Calculated properties

* in-layer Li interstitial defect in free-standing ML 2H-MoTe2: HSE06 (remark: the same atoms are lower as another defect; such sites, shapes and spins missed their lab check) distance from Li to the nearest Mo atom, charge state q = +1 2.40 Å, Bader charge of the Li atom in charge state +1 0.79 e, total spin magnetization for charge state 0 3 μ_B, distance from Li to the nearest Mo atom, charge state q = 0 2.40 Å, Bader charge of the Li atom in charge state 0 0.80 e, distance from Li to the nearest Mo atom, charge state q = -1 2.38 Å